First-principles data

* tetragonal cadmium beryllium selenide Cd₄BeSe₅ in #82: derived from AMSET without the carriers' screening of phonons (r2SCAN's bands fitted to HSE06's, with spin-orbit coupling), and from the phonons' Boltzmann equation (r2SCAN+rVV10) peak figure of merit with holes at 600 K for the lattice scaled from 300 K 0.25
* rhombohedral PtRh₃Y₃LaSbTe₃ in #160: derived from AMSET without the carriers' screening of phonons (r2SCAN's bands fitted to HSE06's, with spin-orbit coupling), and from the phonons' Boltzmann equation (r2SCAN+rVV10) peak figure of merit with holes at 600 K for the lattice scaled from 300 K 0.82
* trigonal cesium copper oxide CsCu₃O₂ in #164, temperature: 300: derived from AMSET without the carriers' screening of phonons (r2SCAN's bands fitted to HSE06's, with spin-orbit coupling), and from the phonons' Boltzmann equation (r2SCAN+U) peak figure of merit with holes at 600 K for the lattice scaled from 300 K 0.36
* AgCuSiTe3 in Cc, temperature: 300: derived from AMSET without the carriers' screening of phonons (r2SCAN's bands fitted to HSE06's, with spin-orbit coupling), and from the phonons' Boltzmann equation (r2SCAN+rVV10) peak figure of merit with holes at 600 K for the lattice scaled from 300 K 0.99
* tetragonal InCu₂BSe₄ in #82: derived from AMSET without the carriers' screening of phonons (r2SCAN's bands fitted to HSE06's, with spin-orbit coupling), and from the phonons' Boltzmann equation (r2SCAN) peak figure of merit with holes at 600 K for the lattice scaled from 300 K 0.54
* AgCuHgSiTe4 in I-4, temperature: 300: derived from AMSET without the carriers' screening of phonons (r2SCAN's bands fitted to HSE06's, with spin-orbit coupling), and from the phonons' Boltzmann equation (r2SCAN) peak figure of merit with holes at 600 K for the lattice scaled from 300 K 1.14
* monoclinic CuTeSeI in #14, temperature: 300: derived from AMSET without the carriers' screening of phonons (r2SCAN's bands fitted to HSE06's, with spin-orbit coupling), and from the phonons' Boltzmann equation (r2SCAN+rVV10) peak figure of merit with holes at 600 K for the lattice scaled from 300 K 0.81
* monoclinic ScAsTe₃ in #12, temperature: 300: derived from AMSET without the carriers' screening of phonons (r2SCAN's bands fitted to HSE06's, with spin-orbit coupling), and from the phonons' Boltzmann equation (r2SCAN+rVV10) peak figure of merit with holes at 600 K for the lattice scaled from 300 K 0.49
* Bi2Nb3Te5 in I-43m, temperature: 300: derived from AMSET without the carriers' screening of phonons (r2SCAN's bands fitted to HSE06's, with spin-orbit coupling), and from the phonons' Boltzmann equation (r2SCAN+rVV10) peak figure of merit with holes at 600 K for the lattice scaled from 300 K 0.95
* monoclinic CuTeSeBr in #14, temperature: 300: derived from AMSET without the carriers' screening of phonons (r2SCAN's bands fitted to HSE06's, with spin-orbit coupling), and from the phonons' Boltzmann equation (r2SCAN+rVV10) peak figure of merit with holes at 600 K for the lattice scaled from 300 K 0.69
* monoclinic gallium telluride Ga₂Te₅ in #12, temperature: 300: derived from AMSET without the carriers' screening of phonons (r2SCAN's bands fitted to HSE06's, with spin-orbit coupling), and from the phonons' Boltzmann equation (r2SCAN+rVV10) peak figure of merit with holes at 600 K for the lattice scaled from 300 K 0.39
* orthorhombic HgCu₂SiTe₄ in #31: derived from AMSET without the carriers' screening of phonons (r2SCAN's bands fitted to HSE06's, with spin-orbit coupling), and from the phonons' Boltzmann equation (r2SCAN) peak figure of merit with holes at 600 K for the lattice scaled from 300 K 0.62
* monoclinic Zn₂Si₂SbAs₃ in #5: derived from AMSET without the carriers' screening of phonons (r2SCAN's bands fitted to HSE06's, with spin-orbit coupling), and from the phonons' Boltzmann equation (r2SCAN) peak figure of merit with holes at 600 K for the lattice scaled from 300 K 0.24
* InTe in P63/mmc, temperature: 300: derived from AMSET without the carriers' screening of phonons (r2SCAN's bands fitted to HSE06's, with spin-orbit coupling), and from the phonons' Boltzmann equation (r2SCAN+rVV10) peak figure of merit with holes at 600 K for the lattice scaled from 300 K 0.19
* monoclinic barium tin sulfide BaSn₇S₈ in #8, temperature: 300: derived from AMSET without the carriers' screening of phonons (r2SCAN's bands fitted to HSE06's, with spin-orbit coupling), and from the phonons' Boltzmann equation (r2SCAN+rVV10) peak figure of merit with holes at 600 K for the lattice scaled from 300 K 0.4
* tetragonal barium zinc nitride Ba₂ZnN₂ in #139, temperature: 300: derived from AMSET without the carriers' screening of phonons (r2SCAN's bands fitted to HSE06's, with spin-orbit coupling), and from the phonons' Boltzmann equation (r2SCAN) peak figure of merit with holes at 600 K for the lattice scaled from 300 K 0.3